Simulation summary

| formula | symmetry | case | functional | remark | density of states within about 0.4 eV of the Fermi energy [states/eV per atom] |
|---|---|---|---|---|---|
| hexagonal W2MoC3 | P-6m2 | substitutional P on the C site (next to 3 Mo and 3 W), dopant: P, 16.7% | revTPSS | - | 0.221 |
| WGe2 | Immm | Ta substituting for W, under +0.8% of biaxial strain in the (100) plane, 1 in 9 | r2SCAN | - | 0.276 |
| orthorhombic cobalt ditelluride (CoTe2) | Pnnm | substitutional Zn on the Co site, 1/8 substitution | AM05 | - | 0.667 |
| monoclinic Hf5C2N3 | C2/m | substitutional P on the N site (site 2 of 2), 1/9 substitution | PBEsol | - | 0.245 |
| orthorhombic Ta2SiGe | Pmmm | - | r2SCAN | - | 0.410 |
| orthorhombic Co3NiSi8 | Pmmm | substitutional Fe on the Co site (site 1 of 2), 1/6 substitution | PBE | - | 0.326 |
| rhombohedral Ta2Ag3W3 | R-3m | - | PBE | - | 1.019 |
| In | I-43m | - | LDA | doubtful | 0.455 |